Calculated properties

rev-vdW-DF2 run on reaction MoO2Br2(g) + 3/2 Si2H6(g) → Mo(s) + SiBr2(g) + 2 SiO(g) + 9/2 H2(g) (remark: this method missed its lab check, putting depositions too far uphill) finished: electronic energy change of the reaction, ΔE = 2.86 eV, reaction free energy ΔG(T = 200 °C, p_i = 1 bar for each gas) = -0.34 eV, reaction free energy ΔG(T = 300 °C, p_i = 1 bar for each gas) = -0.95 eV, reaction free energy ΔG(T = 400 °C, p_i = 1 bar for each gas) = -1.56 eV
r2SCAN+rVV10//rev-vdW-DF2 run on reaction Rh(acac)(cod)(g) + 3/4 CH3OH(g) → Rh(s) + CH2CO(g) + 5 C2H4(g) + 7/4 CO(g), acac: acetylacetonate, cod: 1,5-cyclooctadiene (remark: this method missed its lab check, putting depositions too far uphill) finished: electronic energy change of the reaction, ΔE = 6.63 eV, reaction free energy ΔG(T = 200 °C, p_i = 1 bar for each gas) = 1.08 eV, reaction free energy ΔG(T = 300 °C, p_i = 1 bar for each gas) = 0.05 eV, reaction free energy ΔG(T = 400 °C, p_i = 1 bar for each gas) = -0.97 eV
r2SCAN+rVV10//rev-vdW-DF2 run on reaction Ru(chd)(CO)3(g) → Ru(s) + chd(g) + 3 CO(g), chd: 1,3-cyclohexadiene (remark: this method missed its lab check, putting depositions too far uphill) finished: electronic energy change of the reaction, ΔE = 3.02 eV, reaction free energy ΔG(T = 200 °C, p_i = 1 bar for each gas) = 0.71 eV, reaction free energy ΔG(T = 300 °C, p_i = 1 bar for each gas) = 0.27 eV, reaction free energy ΔG(T = 400 °C, p_i = 1 bar for each gas) = -0.16 eV
rev-vdW-DF2 run on reaction Co(iPr-dad)2(g) + 4 SiH3Cl(g) → CoSi2(s) + 8/3 CH3CCH(g) + 2 SiCl2(g) + 2 CH3CN(g) + C2H4(g) + 2 HCN(g) + 32/3 H2(g), iPr-dad: 1,4-diisopropyl-1,4-diazabutadiene (remark: this method missed its lab check, putting depositions too far uphill) finished: electronic energy change of the reaction, ΔE = 13.29 eV, reaction free energy ΔG(T = 200 °C, p_i = 1 bar for each gas) = 0.78 eV, reaction free energy ΔG(T = 300 °C, p_i = 1 bar for each gas) = -1.43 eV, reaction free energy ΔG(T = 400 °C, p_i = 1 bar for each gas) = -3.64 eV
rev-vdW-DF2 run on reaction 3 IrCl(CO)3(g) + 13/2 SiH4(g) → Ir3Si5(s) + 3/2 SiCl2(g) + 9 CO(g) + 13 H2(g) (remark: this method missed its lab check, putting depositions too far uphill) finished: electronic energy change of the reaction, ΔE = -0.31 eV, reaction free energy ΔG(T = 200 °C, p_i = 1 bar for each gas) = -9.15 eV, reaction free energy ΔG(T = 300 °C, p_i = 1 bar for each gas) = -10.80 eV, reaction free energy ΔG(T = 400 °C, p_i = 1 bar for each gas) = -12.47 eV
rev-vdW-DF2 run on reaction 3 Mo(C6H6)2(g) + 1/3 Si3H8(g) → Mo3Si(s) + 6 C6H6(g) + 4/3 H2(g) (remark: this method missed its lab check, putting depositions too far uphill) finished: electronic energy change of the reaction, ΔE = -5.99 eV, reaction free energy ΔG(T = 200 °C, p_i = 1 bar for each gas) = -8.77 eV, reaction free energy ΔG(T = 300 °C, p_i = 1 bar for each gas) = -9.34 eV, reaction free energy ΔG(T = 400 °C, p_i = 1 bar for each gas) = -9.90 eV
r2SCAN+rVV10//rev-vdW-DF2 run on reaction Ir(C2H4)2Cp(g) + 23/2 H2(g) → Ir(s) + 9 CH4(g) (remark: this method missed its lab check, putting depositions too far uphill) finished: electronic energy change of the reaction, ΔE = -11.94 eV, reaction free energy ΔG(T = 200 °C, p_i = 1 bar for each gas) = -8.66 eV, reaction free energy ΔG(T = 300 °C, p_i = 1 bar for each gas) = -8.33 eV, reaction free energy ΔG(T = 400 °C, p_i = 1 bar for each gas) = -7.97 eV
r2SCAN+rVV10//rev-vdW-DF2 run on PtSi(s) formation via PtF₆(g) + 5/2 SiH₃N(CH₃)₂(g) → PtSi(s) + 3/2 SiF₄(g) + 5/2 HN(CH₃)₂(g) + 5/2 H₂(g) (remark: this method missed its lab check, putting depositions too far uphill) finished: electronic energy change of the reaction, ΔE = -17.98 eV, reaction free energy ΔG(T = 200 °C, p_i = 1 bar for each gas) = -19.40 eV, reaction free energy ΔG(T = 300 °C, p_i = 1 bar for each gas) = -19.71 eV, reaction free energy ΔG(T = 400 °C, p_i = 1 bar for each gas) = -20.02 eV